Computed values

binary-encounter-Bethe (BEB) theory on Hartree-Fock orbitals with an ωB97M-V threshold run on gaseous Fe(iPr-amd)2, name: bis(N,N'-diisopropylacetamidinato)iron (remark: not checked against measurements) finished: σ_ion (total, electron impact, 50 eV) = 47.3 Å², σ_ion (total, electron impact, 70 eV) = 51.0 Å², σ_ion (total, electron impact, 100 eV) = 50.3 Å², σ_ion (total, electron impact, 200 eV) = 40.8 Å², σ_ion (total, electron impact, 500 eV) = 24.4 Å², σ_ion (total, electron impact, 1000 eV) = 14.9 Å²
binary-encounter-Bethe (BEB) theory on G0W0 levels//ωB97X-D3(BJ) run on gaseous CuCp(PMe3), name: (cyclopentadienyl)(trimethylphosphine)copper (remark: not checked against measurements) finished: σ_ion (total, electron impact, 50 eV) = 27.6 Å², σ_ion (total, electron impact, 70 eV) = 29.4 Å², σ_ion (total, electron impact, 100 eV) = 29.0 Å², σ_ion (total, electron impact, 200 eV) = 23.8 Å², σ_ion (total, electron impact, 500 eV) = 14.6 Å², σ_ion (total, electron impact, 1000 eV) = 9.04 Å²
binary-encounter-Bethe (BEB) theory on G0W0 levels//ωB97X-D3(BJ) run on gaseous Ga(C5Me5)Me2, name: dimethyl(pentamethylcyclopentadienyl)gallium (remark: not checked against measurements) finished: σ_ion (total, electron impact, 50 eV) = 35.7 Å², σ_ion (total, electron impact, 70 eV) = 37.3 Å², σ_ion (total, electron impact, 100 eV) = 36.0 Å², σ_ion (total, electron impact, 200 eV) = 28.4 Å², σ_ion (total, electron impact, 500 eV) = 16.7 Å², σ_ion (total, electron impact, 1000 eV) = 10.2 Å²